First-principles data

rev-vdW-DF2 predicts that the band of the bend of NH bonded to Mo and N (mixed with the rock of NH2 bonded to N; the higher in wavenumber of 2 such; one mode per cell) at the reacting site after the step N-MoF5* + N2H4 → N-MoF4(NHNH2)* + HF (earlier: MoF6 binds at N-H and loses F as HF; one surface proton had also moved) on β-Si3N4(0001) with 6.0 NH2 and 6.0 NH per nm² (1.5 nm² cell) (remark: such values missed their lab check in r2SCAN+rVV10; the product may have lower forms) has a harmonic wavenumber of 1432 cm-1.
r²SCAN gives an H atom (neighbours Ga at 1.62 Å (which has 4 O); nearest O at 2.45 and 2.46 Å) at an O vacancy holding one H (charge +1; as H on metal; the missing O was bonded to 3 Ga and 1 Zn; nearest metals Ga at 1.8 Å, Ga at 2.2 Å, Ga at 2.3 Å, Zn at 2.3 Å and Ga at 2.9 Å) in amorphous In-Ga-Zn oxide (In:Ga:Zn = 1:3:2) (remark: such values missed their lab check, which had only other elements; a learned potential made the glass) a quadrupole coupling C_Q of ²H of 0.061 MHz and a field-gradient asymmetry η of 0.11.
PBEsol gives the band of the antisymmetric Mo-O stretch of O bonded to Mo (one mode per cell) at the reacting site after the step Ge-H* + MoO2Cl2 → Ge-MoO2Cl* + HCl on H–Ge(100)(2×1) with one Ge–H bond per dimer atom (1.3 nm² surface cell) (remark: the product may have lower forms) a harmonic wavenumber of 964 cm-1.
transition-state theory on r2SCAN+rVV10 gives the reaction Hf(OtBu)4 → C16H35HfO4* + H* (by C-H scission; Hf(OtBu)4 = tetrakis(tert-butoxo)hafnium) at a full inhibitor layer of acetic acid (bound by AcOH → C2H3O2* + ½ H2; 7.6 per nm²), less one molecule per cell, on Ru(0001) (clean surface) (in-plane cell area 1.57 nm², pressure of the gas 10 Pa) (remark: not checked against measurements; assumes that the H is carried off; with estimated vibrations) a log10 of the net rate per site in s⁻¹, ignoring competing reactions (150 °C) of -17.0, a log10 of the net rate per site in s⁻¹, ignoring competing reactions (250 °C) of -14.9 and a log10 of the net rate per site in s⁻¹, ignoring competing reactions (350 °C) of -13.4.
r2SCAN+rVV10 predicts that GaCl3 adsorbed on bare Ir(111) (coverage 0.98 per nm², intact) (remark: at best metastable, as a reacted form is lower in r2SCAN+rVV10) has a net Bader charge on the adsorbate of -0.20 e and a work function change on adsorption of 0.38 eV.
scalar-relativistic ωB97M-V predicts that an isolated pair of neutral He and Li atoms (lowest electronic state found, classical scattering by the repulsive part of the potential, by centre-of-mass energy) (remark: not checked against measurements) has a momentum-transfer cross section (at 100 eV) of 0.462 Å², a momentum-transfer cross section (at 300 eV) of 0.137 Å² and a momentum-transfer cross section (at 1000 eV) of 0.0290 Å².
RPBE + dilute-defect thermodynamics gives antisite–interstitial pair (Sc_Al + Al_i) in ScAl₃ (Pm-3m) (lowest-energy configuration found) (remark: not checked against measurements) an effective (Arrhenius) formation energy at 300 °C (stoichiometric crystal) of 3.82 eV, an effective (Arrhenius) formation energy at 300 °C (0.2 at.% excess Al) of 4.92 eV and an effective (Arrhenius) formation energy at 300 °C (0.2 at.% excess Sc) of 2.68 eV.
a collision-limit estimate on PBE0-D3(BJ) predicts that the gas-phase reaction Ti(NMe2)3(NEt2) → Ti(NMe2)3 + NEt2 (remark: not checked against measurements) has a log10 of an upper bound on the high-pressure rate constant in s⁻¹ (200 °C) of -14.7, a log10 of an upper bound on the high-pressure rate constant in s⁻¹ (300 °C) of -8.7 and a log10 of an upper bound on the high-pressure rate constant in s⁻¹ (400 °C) of -4.5.
PBEsol ΔSCF on r2SCAN+rVV10 geometries gives a Ru atom (in a molecule with no bond to the surface; bonded to 7 C) of intact adsorbed tricarbonyl(1,3-cyclohexadiene)ruthenium on amorphous SiO2 with 4.1 OH per nm² (coverage 0.69 per nm²) (remark: its lab check passed, but had no case like this; one small patch, and a learned potential made the glass; the surface is metastable, as it has a lower form; its calibration, in a metal, may not carry over; less sure for a transition metal in a compound) a core-level Ru 3d5/2 binding energy (from the vacuum level of the adsorbate-free surface, calibrated to one measured line) of 286.90 eV.
HSE06 on r2SCAN geometries gives an In atom (bonded to 5 O; 3.60 Å from the defect) at interstitial H (charge +1; as a hydroxyl; nearest metals Zn at 2.4 Å, In at 2.8 Å, Zn at 2.8 Å, Zn at 2.8 Å and In at 2.9 Å) in amorphous indium zinc oxide with an atomic In:Zn ratio of 1:5 (remark: such values missed their lab check, which had only other elements; a learned potential made the glass; includes a lasting rearrangement of the glass) a quadrupole coupling C_Q of ¹¹⁵In of -184 MHz.
PBE0-D3(BJ)//ωB97X-D3(BJ) predicts that the gas-phase ion-pair formation e⁻ + c-C3F6O → C3F5O⁺ (SMILES FC(F)(F)[C]1OC1(F)F) (rearranged) + F⁻ + e⁻ (parent molecule: hexafluoropropylene oxide) (remark: not checked against measurements) has a thermochemical threshold energy at 0 K of 10.26 eV.
LC-ωPBE-D3(BJ)/SMD//B3LYP-D4 predicts that the hydrolytic cleavage of the Si-C bond in aqueous Si(OSiH₃)₃-CH₃ (a cluster representing a low-k OSG dielectric) (pure water, 3 explicit water molecules added, associative alternative to the lowest pathway identified) (remark: this method missed its lab check) has a Gibbs energy barrier at 25 °C (largest rise from the reactants or any minimum reached first) of 208.2 kJ/mol.
ωB97X-D3(BJ) predicts that gaseous BHBr⁺ (singlet, cation of: bromohydridoboron) has a Hirshfeld charge on the B atom of 0.50 e, a Hirshfeld charge on the H atom of 0.08 e and a Hirshfeld charge on the Br atom of 0.42 e.
r²SCAN gives diffusion of interstitial Al in 4H-SiC (path: the lowest for long-range travel within one plane, charge +3) (remark: not checked against measurements) a migration barrier at a hydrostatic volume change of -1.5% of 2.486 eV, a migration barrier at a hydrostatic volume change of +1.5% of 2.424 eV, a migration barrier at -2% biaxial strain in the (001) plane of 2.301 eV, a migration barrier at +2% biaxial strain in the (001) plane of 2.580 eV, a migration barrier at -1% strain under uniaxial stress along [100] in the most favourable orientation of 2.390 eV and a migration barrier at +1% strain under uniaxial stress along [100] in the most favourable orientation of 2.449 eV.
PBEsol gives vacancy-compensated antipolar Pbca-Hf₀.₅Zr₀.₅O₂ (6.25 cation% Gd, 3.12 cation% Ce, 1.56% of O sites vacant) (fully relaxed, single Zr₁₅Hf₁₄Gd₂CeO₆₃ SQS) (remark: not checked against measurements) a shortest edge of the pseudocubic cell of 5.046 Å, a middle edge of the pseudocubic cell of 5.104 Å and a longest edge of the pseudocubic cell of 5.251 Å.
DD-PBE0 gives N on O's site in amorphous In-Zn oxide (In:Zn = 1:2) (at an O site originally bonded to Zn at 1.92 Å, Zn at 1.99 Å, Zn at 2.08 Å, In at 2.10 Å, Fermi level at the conduction band minimum, against ½N2 and ½O2) (remark: a learned potential made the glass; not checked against measurements, and a related check on crystals missed; a single hole may be bound too weakly; one site in one model) a formation energy (charge 0) of 4.84 eV.